Experiment gives Cu2ZnGeS4 (orthorhombic, Pmn21) a band gap of 2.1 eV. Within M08-HX, Cu2ZnGeS4 (CZGS) (space group P1, triclinic) is found to have a theoretical bandgap energy of 4.61 eV.
Within r2SCAN, Ga$_5$P$_4$Sb (space group R3m) (remark: doubtful: the gap is so narrow that the bands may be inverted) is found to have an orientationally averaged effective hole mass (harmonic average) of 0.200 m0.
Fe$_5$Ge$_2$ (space group Ibam) ((001)-plane biaxial strain: -2%) was studied in SevenNet-0 (machine-learned potential), where its energy relative to the unstrained structure equals 4.459 meV per atom and its average in-plane normal stress (+ tensile, − compressive) equals -2.785 GPa.
Within PBEsol+DMFT, FePd$_9$Zn$_2$ (space group P4/mmm) is found to have a largest persistent d-electron local moment in the paramagnet of 2.896 Bohr magnetons and a largest instantaneous d-shell magnetic moment of 3.017 Bohr magnetons.
Within PBEsol, La2TeS (space group R-3m) is found to have a mass per unit volume of 6.406 g/cm³, a mean nearest-neighbour distance of 2.976 Å, an a-axis length of 4.263 Å, a c-axis length of 21.61 Å and an average distance from the La site to its 3 nearest neighbors of 2.893 Å.
Within r2SCAN0, Mg$_8$SeTe$_7$ (space group Pmm2) (+3% uniaxial deformation along [010]) is found to have a theoretical minimum direct band gap of 3.914 eV.
Within PBEsol+D3(BJ), CaClI (space group C2/m) (remark: without LO-TO splitting) is found to have a highest optical phonon frequency at Γ of 253 cm^-1.
Within PBEsol, Sc$_5$SiTe$_4$ (space group I4/m) is found to have a wavenumber of the lowest-lying optical phonon at the Brillouin zone centre (negative if imaginary) of 60.64 cm^-1.
Within rev-vdW-DF2, SnSiC$_2$ (space group R3m) (at the lattice parameters of GeSiC$_2$) is found to have a D(E) averaged from about 0.2 eV below to about 0.2 eV above E$_F$ of 0.122 states/eV per atom.
BeAg2SnTe4 (space group #1) was studied in MACE-MPA-0 (machine-learned potential), where its shear modulus (VRH average) equals 11.99 GPa, its E$_{VRH}$ equals 32.61 GPa, its Γ-point frequency of the computational cell's topmost phonon branch equals 434.1 cm^-1, its configurational energy (I$\bar{4}$2m ordering taken as zero) equals 12.32 meV per atom, its Hill-averaged Poisson ratio equals 0.360 and its speed of sound (longitudinal, polycrystalline) equals 3.101 km s⁻¹.
Within HSEsol+SOC, Mo$_3$W$_3$Si$_2$ (space group R32) ((0001)-plane biaxial strain: -1%) is found to have a cell volume per atom of 14.2 A^3/atom.
Within PBEsol, Cd$_4$ZnO$_5$ (space group R3m) (at a pressure of 8 GPa) is found to have a cell volume per atom of 14.4 A^3/atom.
CdIn$_2$GeBi$_4$ (space group I$\bar{4}$2m) was studied in TM (remark: doubtful: it includes the strain energy of another functional's geometry), where its formation energy from the elements equals 0.20 eV atom⁻¹.
Sc8Au6CdIn (space group C2/m) was studied in PET-OMAD-S (machine-learned potential), where its wavenumber of the lowest-lying optical phonon at the Brillouin zone centre (negative if imaginary) equals 23.51 cm^-1.
Within SG4, Hf2W2C3 (space group C2/m) (on the lattice of Hf2Ta2C3) is found to have a D(E) averaged from about 0.2 eV below to about 0.2 eV above E$_F$ of 0.408 states/eV per atom.
ZrRhPdCu (space group Pmmm) was studied in r2SCAN, where its D(E) averaged from about 0.2 eV below to about 0.2 eV above E$_F$ equals 0.207 states/eV per atom, its mean carrier speed at the Fermi energy equals 4.019 10⁵ m/s, its shear modulus (VRH average) equals 83.74 GPa, its E$_{VRH}$ equals 218.4 GPa, its Hill-averaged Poisson ratio equals 0.304 and its speed of sound (longitudinal, polycrystalline) equals 5.453 km s⁻¹.